Density: calculated and measured

FeSe (P63/mmc)
- calculated, rev-vdW-DF2: 7.308 g/cm³
- calculated, DFT-PBEsol: 7.56 g/cm³
- experiment: 6.7 g/cm³ (hexagonal, 298 K)

MgC2 (P42/mnm)
- calculated, r2SCAN+rVV10: 2.12 g/cm³
- calculated, rev-vdW-DF2: 2.1 g/cm³
- calculated, DFT-r2SCAN: 2.1 g/cm³
- calculated, DFT-PBE: 2.07 g/cm³
- calculated, DFT-HSE06: 2.102 g/cm³
- experiment: 2.1 g/cm³ (tetragonal)
- experiment: 2.073 g/cm³ (X-ray)
- experiment: 2.07 g/cm³ (tetragonal)

PrN (Fm-3m)
- calculated, DFT-PBE: 7.895 g/cm³
- calculated, DFT-PBEsol: 8.355 g/cm³
- experiment: 7.49 g/cm³ (X-ray density)

RbZnBP2O8 (P-1)
- calculated, DFT-r2SCAN: 3.3 g/cm³
- experiment: 3.304 g/cm³ (triclinic, calculated from X-ray cell)

Prussian blue analogue CdPd(CN)6
- calculated, DFT-r2SCAN: 1.89 g/cm³
- experiment: 1.92 g/cm³ (cubic Prussian blue analog)

Er(OH)3 (P63/m)
- calculated, DFT-r2SCAN: 6.23 g/cm³
- experiment: 6.15 g/cm³ (single crystal, X-ray)

manganostibite (Mn7SbO8(AsO4))
- calculated, r2SCAN+U: 5.01 g/cm³
- experiment: 4.95 g/cm³ (manganostibite)
- experiment: 5 g/cm³ (manganostibite, calculated from X-ray cell)
- experiment: 4.949 g/cm³ (manganostibite)

MgI2 (P-3m1)
- calculated, DFT-PBE: 3.84 g/cm³
- experiment: 4.43 g/cm³ (observed density)
- experiment: 4.4 g/cm³
- experiment: 4.496 g/cm³ (calculated X-ray density)

La4Si2O7Se3 (I41/amd)
- calculated, DFT-r2SCAN: 5.71 g/cm³
- calculated, DFT-HSE06: 5.75 g/cm³
- experiment: 5.753 g/cm³ (tetragonal, calculated from X-ray cell)

Gd(IO3)3 (P21/c)
- calculated, DFT-PBEsol: 6.029 g/cm³
- calculated, DFT-r2SCAN: 5.56 g/cm³
- experiment: 5.7 g/cm³ (single crystal)

RbSbBrF3 (P-1)
- calculated, DFT-r2SCAN: 4.23 g/cm³
- calculated, HSE06+D3: 4.4 g/cm³
- calculated, r2SCAN+rVV10: 4.42 g/cm³
- calculated, DFT-PBE: 3.87 g/cm³
- calculated, DFT-HSE06: 4.002 g/cm³
- experiment: 4.23 g/cm³ (triclinic, single crystal, measured density)

Hg(CN)2 (I-42d)
- calculated, r2SCAN+rVV10: 4.28 g/cm³
- calculated, r2SCAN+D3(BJ): 4.189 g/cm³
- calculated, r2SCAN+D4: 4.15 g/cm³
- calculated, HSE06+D3: 4.016 g/cm³
- experiment: 4 g/cm³ (given as specific gravity)

G-Ce2Si2O7
- calculated, r2SCAN+U: 4.79 g/cm³
- calculated, DFT-r2SCAN: 4.8 g/cm³
- experiment: 4.84 g/cm³ (type G (pseudo-orthorhombic, P21/n), powder, X-ray density)
- experiment: 4.81 g/cm³ (type G (pseudo-orthorhombic, P21/n), powder, 293 K, pycnometer)

LiAlMo2O8 (P-1)
- calculated, DFT-r2SCAN: 3.92 g/cm³
- calculated, r2SCAN+rVV10: 4.01 g/cm³
- calculated, HSEsol: 4.02 g/cm³
- calculated, DFT-HSE06: 3.88 g/cm³
- experiment: 3.81 g/cm³ (single crystal, X-ray density, X-ray diffraction)

LiPF6 (R-3)
- calculated, DFT-PBEsol: 2.854 g/cm³
- calculated, DFT-r2SCAN: 2.95 g/cm³
- calculated, DFT-PBE: 2.62 g/cm³
- calculated, r2SCAN+rVV10: 3.09 g/cm³
- calculated, r2SCAN0: 3 g/cm³
- experiment: 2.84 g/cm³

NiAs-type CoSb (P63/mmc)
- calculated, r2SCAN+rVV10: 9.09 g/cm³
- calculated, DFT-PBEsol: 9.25 g/cm³
- calculated, DFT-r2SCAN: 8.97 g/cm³
- calculated, DFT-PBE: 8.86 g/cm³
- experiment: 8.8 g/cm³ (hexagonal, 298 K)